First-principles data

## Ti₅Se₆Te₄ (P-3m1, no. 164)
r²SCAN+rVV10 results
DOS within ~0.4 eV of E_F: 0.421 states/eV per atom
G_Hill: 21.51 GPa
Hill-averaged Young's modulus: 53.09 GPa
elastic tensor component C11: 99.09 GPa
elastic tensor component C12: 24.40 GPa
elastic tensor component C13: 12.84 GPa

## Mn4Pd4Pt5 (I4/m)
DFT-r2SCAN results
DOS within ~0.4 eV of E_F: 0.555 states/eV per atom
DOS spin polarization near E_F: 8.33 %
largest single-site spin moment (m_max): 4.117 Bohr magnetons

## BiCo₃O₈ (R-3m, no. 166), at 20 GPa
DFT-PBEsol results
DOS within ~0.4 eV of E_F: 0.714 states/eV per atom
DOS spin polarization near E_F: -61.74 %
largest single-site spin moment (m_max): 0.510 Bohr magnetons

## AgCu₂Co₃Sb₆ (R-3, no. 148), on the lattice of Co3AgPd2Sb6
DFT-r2SCAN results
DOS within ~0.4 eV of E_F: 0.591 states/eV per atom